compound  space group  method  result
Ta4NbSn  C2/m  r2SCAN  real permittivity ε′ at 633 nm 2.8; imaginary permittivity ε″ at 633 nm 24
Sr2SnI6  C2/m  r2SCAN+rVV10 shifted to the HSE06 gap  index of refraction at 589 nm for light polarized 34° from the c-axis 2.20; 589 nm refractive index along an indicatrix axis inclined at 42° to a 2.23; refractive index for 589 nm light polarised parallel to the b-axis 2.26
Ca3Cu3Ga8  C2/m  r2SCAN  average Ca Bader charge 1.34 e; average Cu Bader charge -0.50 e; average Ga Bader charge -0.32 e
Ti4NiZn  P4/mmm  r2SCAN  plasma energy ħω_p 3.32 eV; root-mean-square Fermi velocity 3.06 ×10⁵ m/s; ρλ 14.4 ×10⁻¹⁶ Ω m²; lowest Drude plasma frequency 2.52 eV; ħω_p (max) 3.65 eV; ρλ product along the best axis 11.9 ×10⁻¹⁶ Ω m²
Ti5CuZn2  I4/mmm  r2SCAN  principal EFG component Vzz at the Cu site 0.64 ×10²¹ V/m²; quadrupole asymmetry parameter for copper 0.00; absolute value of the nuclear quadrupole coupling constant of copper 3.43 MHz; highest pure quadrupole resonance frequency of copper 1.71 MHz; principal EFG component Vzz at the Zn site -4.52 ×10²¹ V/m²; quadrupole asymmetry parameter for zinc 0.00
SrPd3Si  P4/nmm  r2SCAN  Sr 4d partial density of states at the Fermi level per eV per Sr atom 0.18; Pd 4d partial density of states at the Fermi level per eV per Pd atom 0.19; Si 3p partial density of states at the Fermi level per eV per Si atom 0.53
Ba5Ho8Mn4O21  I4/m  r2SCAN+U  principal EFG component Vzz at the Mn site 4.64 ×10²¹ V/m²; quadrupole asymmetry parameter for manganese 0.18; absolute value of the nuclear quadrupole coupling constant of manganese 37.0 MHz; highest pure quadrupole resonance frequency of manganese 11.0 MHz
GdNiSb  F-43m  r2SCAN shifted to the HSE06 gap  α_direct at λ = 589 nm 51 per μm; ideal PCE at 0.5 μm absorber thickness (direct transitions only) 5.0 %
Ca2CoWO6  C2/m  r2SCAN+U  principal EFG component Vzz at the Ca site -2.70 ×10²¹ V/m²; quadrupole asymmetry parameter for calcium 0.49; absolute value of the nuclear quadrupole coupling constant of calcium 2.66 MHz; highest pure quadrupole resonance frequency of calcium 0.556 MHz; principal EFG component Vzz at the Co site 10.4 ×10²¹ V/m²; quadrupole asymmetry parameter for cobalt 0.07
Sc5CdZn4  P4/mmm  r2SCAN  imaginary part of the dielectric constant due to interband transitions at 3 eV 11; imaginary part of the dielectric constant due to interband transitions at 5 eV 7.6
Nb2Ru5SnB2  P4/mbm  r2SCAN  average volume of niobium atoms by Bader partitioning 13.2 Å^3; average volume of ruthenium atoms by Bader partitioning 15.7 Å^3; average volume of tin atoms by Bader partitioning 14.7 Å^3; average volume of boron atoms by Bader partitioning 7.2 Å^3
Mg3Ni  Pnma  r2SCAN  minimum Mg–Ni interatomic distance 2.59 Å
La8Zn2Si  C2/m  r2SCAN  plasma energy ħω_p 2.16 eV; root-mean-square Fermi velocity 2.38 ×10⁵ m/s; ρλ 27.9 ×10⁻¹⁶ Ω m²; lowest Drude plasma frequency 1.91 eV; ħω_p (max) 2.46 eV; ρλ product along the best axis 23.8 ×10⁻¹⁶ Ω m²
CsCmS4  P4/nbm  r2SCAN+rVV10  electron effective mass m* 0.73 m₀
RbK3Tl4Br8  R-3m  r2SCAN+rVV10  ab-plane hole mass 3.3 m₀; hole mass parallel to the c-axis 1.5 m₀
NaCd2Cl5  Cmcm  r2SCAN with spin–orbit coupling  energy separation of the spin-split valence bands 0.00 meV; VB spin-splitting coefficient α 0.00 eV Å; spin-orbit-induced spin splitting in the conduction band 0.00 meV; conduction-band spin-splitting coefficient α 0.00 eV Å